First-principles data

Q: What does DD-RSH-CAM give for a S vacancy in monoclinic KSnPS<sub>4</sub> (space group P2<sub>1</sub>/c, monoclinic) (Wyck. 4e, frac. coords [0.13, 0.08, 0.93]) (remark: further charges may be stable)?
A: The E(+2/0) - E<sub>VBM</sub> is 0.94 eV and the E<sub>CBM</sub> - E(+2/0) is 2.17 eV.

Q: What does HSE06 give for a Cr substitutional on Cu in monoclinic Cu<sub>2</sub>Al<sub>2</sub>Te<sub>3</sub>Se (space group C2, monoclinic)?
A: The E(+1/0) - E<sub>VBM</sub> is 0.37 eV and the donor ionization energy (+1/0) is 1.68 eV.

Task: estimate the r²SCAN with HSE06 band edges result for an Al-on-Ge antisite defect in monoclinic Al<sub>2</sub>Ge<sub>2</sub>O<sub>7</sub> (space group C2/c, monoclinic).
Answer: E(+1/0) - E<sub>VBM</sub> 0.54 eV, donor ionization energy (+1/0) 5.09 eV, acceptor ionization energy (0/-1) 1.62 eV and E<sub>CBM</sub> - E(0/-1) 4.00 eV

Task: estimate the DD-RSH-CAM result for an Al substitutional on Hf in rhombohedral hafnium disulphide (HfS<sub>2</sub>) (space group R-3m, rhombohedral).
Answer: E(+1/-1) - E<sub>VBM</sub> 0.46 eV and E<sub>CBM</sub> - E(+1/-1) 1.56 eV

Q: What does r²SCAN+rVV10 with HSE06 band edges give for a Ga vacancy in tetragonal Ga<sub>2</sub>TeSe<sub>2</sub> (space group I4<sub>1</sub>md, tetragonal)?
A: The E(-2/-3) - E<sub>VBM</sub> is 1.95 eV and the E<sub>CBM</sub> - E(-2/-3) is 0.58 eV.

Q: What does HSE06 give for a W substitutional on Hf next to a Zr vacancy in monoclinic ordered Hf<sub>0.5</sub>Zr<sub>0.5</sub>O<sub>2</sub> (space group Pc, monoclinic) (ordered mixed crystal) (remark: a level of W_Hf–v_Zr may be missing)?
A: The E(0/-2) - E<sub>VBM</sub> is 1.63 eV, the E<sub>CBM</sub> - E(0/-2) is 3.95 eV, the E(-2/-3) - E<sub>VBM</sub> is 3.70 eV, the E<sub>CBM</sub> - E(-2/-3) is 1.88 eV, the E(-3/-4) - E<sub>VBM</sub> is 4.39 eV and the E<sub>CBM</sub> - E(-3/-4) is 1.20 eV.

Q: What does r²SCAN with HSE06 band edges give for a Ti-on-Te antisite defect in trigonal CaTiTeO<sub>6</sub> (space group P312, trigonal) (remark: further charges may be stable)?
A: The E(-1/-2) - E<sub>VBM</sub> is 1.93 eV and the E<sub>CBM</sub> - E(-1/-2) is 2.36 eV.

Task: estimate the r²SCAN+rVV10 with HSE06 band edges result for a Nb substitutional on Zr in monoclinic CsKZrS<sub>3</sub> (space group C2/c, monoclinic).
Answer: E(+1/0) - E<sub>VBM</sub> 1.69 eV, donor ionization energy (+1/0) 1.31 eV, acceptor ionization energy (0/-1) 2.55 eV and E<sub>CBM</sub> - E(0/-1) 0.45 eV

Q: What does HSE06 give for a Ge vacancy in orthorhombic K<sub>2</sub>GeAs<sub>2</sub> (space group Ibam, orthorhombic)?
A: The E(+2/+1) - E<sub>VBM</sub> is 0.16 eV, the E<sub>CBM</sub> - E(+2/+1) is 1.41 eV, the E(+1/0) - E<sub>VBM</sub> is 0.43 eV and the donor ionization energy (+1/0) is 1.15 eV.

Task: estimate the HSE06 result for H at an interstitial site in tetragonal Mg<sub>2</sub>SnGeP<sub>4</sub> (space group I-4, tetragonal).
Answer: E(+1/-1) - E<sub>VBM</sub> 1.51 eV and E<sub>CBM</sub> - E(+1/-1) 0.77 eV

Q: What does DD-RSH-CAM give for a Si substitutional on Ga in monoclinic ordered Ga<sub>0.75</sub>Al<sub>0.25</sub>N (space group Cm, monoclinic) (2a site at (0, 0, 0)) (remark: further charges may be stable)?
A: The E(+1/0) - E<sub>VBM</sub> is 4.23 eV and the donor ionization energy (+1/0) is 0.04 eV.

Task: estimate the HSE06 result for a S vacancy in triclinic ordered Sb<sub>2</sub>Se<sub>2.625</sub>S<sub>0.375</sub> (space group P-1, triclinic) (lattice site 2i, frac. coords [0.12, 0.81, 0.3]) (remark: further charges may be stable).
Answer: E(+2/0) - E<sub>VBM</sub> 0.86 eV and E<sub>CBM</sub> - E(+2/0) 0.62 eV